Simulation summary

Within PBEsol, La2Lu2Ge2O (space group I4/mmm) is found to have a C33 of 150.1 GPa, a C44 of 30.93 GPa, a Hill-averaged Poisson ratio of 0.264, a longitudinal sound velocity vl (polycrystalline) of 4.194 km s⁻¹, a polycrystalline transverse sound velocity of 2.374 km s⁻¹ and a Debye characteristic temperature from elastic data of 278.0 K.
Within PBEsol, intermetallic La3PtPd8 (space group R-3m) is found to have a C33 of 219.2 GPa, a C44 of 34.30 GPa, a Hill-averaged Poisson ratio of 0.363, a longitudinal sound velocity vl (polycrystalline) of 4.239 km s⁻¹, a polycrystalline transverse sound velocity of 1.965 km s⁻¹ and a Debye characteristic temperature from elastic data of 248.6 K.
intermetallic Sc4AgNi2Mg (space group R-3m) was studied in PBEsol, where its C33 equals 119.6 GPa, its C44 equals 23.76 GPa, its Hill-averaged Poisson ratio equals 0.366, its longitudinal sound velocity vl (polycrystalline) equals 4.979 km s⁻¹, its polycrystalline transverse sound velocity equals 2.290 km s⁻¹ and its Debye characteristic temperature from elastic data equals 294.3 K.
Within vdW-DF3-opt2, Ca2O4Si (space group I4/mmm) (pressure: 16 GPa) is found to have a C33 of 434.7 GPa, a C44 of 110.8 GPa, a Hill-averaged Poisson ratio of 0.268, a longitudinal sound velocity vl (polycrystalline) of 9.918 km s⁻¹, a polycrystalline transverse sound velocity of 5.586 km s⁻¹ and a Debye characteristic temperature from elastic data of 863.8 K.
Within PBEsol, tin silicide (SnSi5) (space group R32) is found to have a C33 of 184.3 GPa, a C44 of 39.12 GPa, a Hill-averaged Poisson ratio of 0.239, an empirically predicted hardness HV of 7.680 GPa, a longitudinal sound velocity vl (polycrystalline) of 6.742 km s⁻¹ and a polycrystalline transverse sound velocity of 3.947 km s⁻¹.
lithium iridium tin oxide (LiIrSn2O6) (space group R3) was studied in r²SCAN, where its C33 equals 195.8 GPa, its C44 equals 88.15 GPa, its Hill-averaged Poisson ratio equals 0.290, its longitudinal sound velocity vl (polycrystalline) equals 5.627 km s⁻¹, its polycrystalline transverse sound velocity equals 3.058 km s⁻¹ and its Debye characteristic temperature from elastic data equals 452.8 K.
indium molybdenum oxide (In2MoO6) (space group I-42m) was studied in r²SCAN, where its C33 equals 246.7 GPa, its C44 equals 44.58 GPa, its Hill-averaged Poisson ratio equals 0.353, its longitudinal sound velocity vl (polycrystalline) equals 6.026 km s⁻¹, its polycrystalline transverse sound velocity equals 2.870 km s⁻¹ and its Debye characteristic temperature from elastic data equals 409.5 K.
zinc tin fluoride (ZnSnF6) (space group R-3) was studied in BLYP, where its C33 equals 74.66 GPa, its C44 equals 34.06 GPa, its Hill-averaged Poisson ratio equals 0.257, its longitudinal sound velocity vl (polycrystalline) equals 4.006 km s⁻¹, its polycrystalline transverse sound velocity equals 2.292 km s⁻¹ and its Debye characteristic temperature from elastic data equals 312.4 K.
Within PBEsol, intermetallic Ti2VAu (space group P42/mmc) is found to have a C33 of 349.8 GPa, a C44 of 82.81 GPa, a Hill-averaged Poisson ratio of 0.272, a longitudinal sound velocity vl (polycrystalline) of 5.610 km s⁻¹, a polycrystalline transverse sound velocity of 3.142 km s⁻¹ and a Debye characteristic temperature from elastic data of 419.9 K.
yttrium scandium sulfide (YScS) (space group P4/nmm) was studied in SG4, where its C33 equals 163.9 GPa, its C44 equals 65.12 GPa, its Hill-averaged Poisson ratio equals 0.222, its longitudinal sound velocity vl (polycrystalline) equals 5.874 km s⁻¹, its polycrystalline transverse sound velocity equals 3.511 km s⁻¹ and its Debye characteristic temperature from elastic data equals 431.6 K.
Hf3TiFe4 (space group P4/mmm) was studied in r²SCAN, where its C33 equals 380.9 GPa, its C44 equals 83.53 GPa, its Hill-averaged Poisson ratio equals 0.263, its longitudinal sound velocity vl (polycrystalline) equals 5.327 km s⁻¹, its polycrystalline transverse sound velocity equals 3.021 km s⁻¹ and its Debye characteristic temperature from elastic data equals 409.0 K.
At2HLa (space group R3m) (in the LaFAt2 lattice) was studied in r2SCAN+D3(BJ), where its C33 equals 17.06 GPa, its C44 equals 4.74 GPa and its Hill-averaged Poisson ratio equals 0.218.
Within r²SCAN, intermetallic Pt4Cu3 (space group I4/mmm) is found to have a C33 of 240.9 GPa, a C44 of 95.43 GPa, a Hill-averaged Poisson ratio of 0.356, a longitudinal sound velocity vl (polycrystalline) of 4.327 km s⁻¹, a polycrystalline transverse sound velocity of 2.046 km s⁻¹ and a Debye characteristic temperature from elastic data of 286.5 K.
Within PBEsol, AgBr5ClCs2Sn (space group I4mm) is found to have a C33 of 49.87 GPa, a C44 of 9.80 GPa, a Hill-averaged Poisson ratio of 0.323, a longitudinal sound velocity vl (polycrystalline) of 3.073 km s⁻¹, a polycrystalline transverse sound velocity of 1.570 km s⁻¹ and a Debye characteristic temperature from elastic data of 164.1 K.
Within PBEsol, cesium magnesium iridium chloride (CsMgIrCl6) (space group P312) is found to have a C33 of 26.87 GPa, a C44 of 6.63 GPa, a Hill-averaged Poisson ratio of 0.311, a longitudinal sound velocity vl (polycrystalline) of 2.975 km s⁻¹, a polycrystalline transverse sound velocity of 1.557 km s⁻¹ and a Debye characteristic temperature from elastic data of 168.0 K.
rubidium bismuth sulfide (RbBiS2) (space group R3m) was studied in PBEsol, where its C33 equals 74.04 GPa, its C44 equals 21.32 GPa, its Hill-averaged Poisson ratio equals 0.274, its longitudinal sound velocity vl (polycrystalline) equals 3.625 km s⁻¹, its polycrystalline transverse sound velocity equals 2.023 km s⁻¹ and its Debye characteristic temperature from elastic data equals 220.5 K.
Hf2S8SiZr (space group P-42m) was studied in PBEsol, where its C33 equals 169.0 GPa, its C44 equals 21.35 GPa, its optical transition energy (median) equals 3.855 eV, its Hill-averaged Poisson ratio equals 0.382, its longitudinal sound velocity vl (polycrystalline) equals 5.306 km s⁻¹ and its polycrystalline transverse sound velocity equals 2.318 km s⁻¹.
Within PBEsol, Sc3Cu2Hg (space group P4/mmm) is found to have a C33 of 134.9 GPa, a C44 of 58.60 GPa, a Hill-averaged Poisson ratio of 0.302, a longitudinal sound velocity vl (polycrystalline) of 4.621 km s⁻¹, a polycrystalline transverse sound velocity of 2.459 km s⁻¹ and a Debye characteristic temperature from elastic data of 312.5 K.
cesium sodium phosphide (Cs2NaP) (space group P63/mmc) (in the Rb2NaP lattice) was studied in r²SCAN, where its C33 equals 41.39 GPa, its C44 equals 14.93 GPa, its Hill-averaged Poisson ratio equals 0.302, its longitudinal sound velocity vl (polycrystalline) equals 3.266 km s⁻¹, its polycrystalline transverse sound velocity equals 1.740 km s⁻¹ and its Debye characteristic temperature from elastic data equals 178.8 K.
tin nickel fluoride (Sn2NiF6) (space group P-3) (FM state) was studied in rVV10, where its C33 equals 61.74 GPa, its C44 equals 21.62 GPa, its maximum atom-resolved spin moment equals 1.675 μ_B, its Hill-averaged Poisson ratio equals 0.278, its longitudinal sound velocity vl (polycrystalline) equals 3.643 km s⁻¹ and its polycrystalline transverse sound velocity equals 2.019 km s⁻¹.
Within r²SCAN, AsBa2Cs2P (space group P4mm) is found to have a C33 of 29.22 GPa, a C44 of 2.31 GPa and a Hill-averaged Poisson ratio of 0.343.
Cd3Hg2ZnS6 (space group P3m1) was studied in r²SCAN, where its C33 equals 105.1 GPa, its C44 equals 14.80 GPa, its Hill-averaged Poisson ratio equals 0.372, its longitudinal sound velocity vl (polycrystalline) equals 3.880 km s⁻¹, its polycrystalline transverse sound velocity equals 1.750 km s⁻¹ and its Debye characteristic temperature from elastic data equals 201.8 K.
niobium tantalum germanide (NbTaGe) (space group I4/mmm) was studied in HSE06, where its C33 equals 392.5 GPa, its C44 equals 50.05 GPa and its Hill-averaged Poisson ratio equals 0.352.
Within rev-vdW-DF2, mercury chloride (HgCl2) (space group R-3m) is found to have a C33 of 24.04 GPa, a C44 of 5.17 GPa and a Hill-averaged Poisson ratio of 0.413.
Within r2SCAN+rVV10, Cl3H4NSn (space group R3) is found to have a C33 of 14.67 GPa, a C44 of 8.85 GPa, a Hill-averaged Poisson ratio of 0.390, a longitudinal sound velocity vl (polycrystalline) of 2.838 km s⁻¹, a polycrystalline transverse sound velocity of 1.207 km s⁻¹ and a Debye characteristic temperature from elastic data of 151.8 K.
TlIrS2 (space group P63/mmc) was studied in BEEF-vdW, where its C33 equals 55.07 GPa, its C44 equals 13.81 GPa, its Hill-averaged Poisson ratio equals 0.346, its longitudinal sound velocity vl (polycrystalline) equals 3.172 km s⁻¹, its polycrystalline transverse sound velocity equals 1.540 km s⁻¹ and its Debye characteristic temperature from elastic data equals 185.6 K.
Within HSE06+D3, cadmium sulfide (CdS) (space group R-3m) is found to have a C33 of 23.70 GPa, a C44 of 2.37 GPa and a Hill-averaged Poisson ratio of 0.365. As measured, CdS (P63mc) has a Poisson's ratio of 0.38.
Within r²SCAN, SSb4Sc5 (space group I4/mmm) is found to have a C33 of 170.6 GPa, a C44 of 33.48 GPa, a Hill-averaged Poisson ratio of 0.246, a longitudinal sound velocity vl (polycrystalline) of 5.090 km s⁻¹, a polycrystalline transverse sound velocity of 2.954 km s⁻¹ and a Debye characteristic temperature from elastic data of 338.4 K.
Within r²SCAN, ordered CuS0.5Te0.5 (space group I-42d) is found to have a C33 of 86.78 GPa, a C44 of 18.17 GPa, a Hill-averaged Poisson ratio of 0.429, a longitudinal sound velocity vl (polycrystalline) of 3.983 km s⁻¹, a polycrystalline transverse sound velocity of 1.405 km s⁻¹ and a Debye characteristic temperature from elastic data of 173.1 K.
BiCsGeI6 (space group P312) was studied in PBEsol, where its C33 equals 8.54 GPa, its C44 equals 4.07 GPa, its Hill-averaged Poisson ratio equals 0.349, its longitudinal sound velocity vl (polycrystalline) equals 1.756 km s⁻¹, its polycrystalline transverse sound velocity equals 0.845 km s⁻¹ and its Debye characteristic temperature from elastic data equals 77.22 K.
Within PBEsol, ZnGeO3 (space group R32) is found to have a C33 of 332.6 GPa, a C44 of 68.49 GPa, a Hill-averaged Poisson ratio of 0.339, a longitudinal sound velocity vl (polycrystalline) of 6.856 km s⁻¹, a polycrystalline transverse sound velocity of 3.387 km s⁻¹ and a Debye characteristic temperature from elastic data of 528.5 K.
Within PBEsol, intermetallic Pt4Cu3Sn (space group I4/mmm) is found to have a C33 of 254.1 GPa, a C44 of 89.47 GPa, a Hill-averaged Poisson ratio of 0.357, a longitudinal sound velocity vl (polycrystalline) of 4.392 km s⁻¹, a polycrystalline transverse sound velocity of 2.071 km s⁻¹ and a Debye characteristic temperature from elastic data of 286.6 K.